DFT results

Within rev-vdW-DF2, the splitting of Ni(CO)2* into Ni(CO)* and CO* on the Ni2Al3(10-11) surface with aluminum as the outermost layer is found to have a Ni-C separation at the saddle point for the dissociating bond of 2.67 Å, a magnitude of the TS imaginary frequency with the slab atoms held fixed of 101 cm-1, a q_ads(TS), net Bader charge of -2.14 e and a change in forward activation energy on including zero-point energy of -0.04 eV.

Within rev-vdW-DF2, the reaction Ni(CH2CHCH2)2* → Ni(CH2CHCH2)* + CH2CHCH2* on Al/Ni-terminated NiAl(110) precovered with 2.1 CH2CHCH2 per nm² (0.94 nm² cell) is found to have a Ni-C separation at the saddle point for the dissociating bond of 2.98 Å, a magnitude of the TS imaginary frequency with the slab atoms held fixed of 114 cm-1, a q_ads(TS), net Bader charge of -0.99 e and a change in forward activation energy on including zero-point energy of -0.02 eV.

the reaction Ni(cyclo[CCHCHCHCH])(Cp)* → Ni(Cp)* + cyclo[CCHCHCHCH]* on Ni/Si-terminated NiSi(010) (axes b < a < c) was studied in rev-vdW-DF2 (remark: the surface itself rearranges; the barrier may be far too high, as the path may not begin at the reactant's lowest pose), where its Ni-C separation at the saddle point for the dissociating bond equals 2.58 Å, its magnitude of the TS imaginary frequency with the slab atoms held fixed equals 76 cm-1, its q_ads(TS), net Bader charge equals -1.70 e and its change in forward activation energy on including zero-point energy equals -0.03 eV.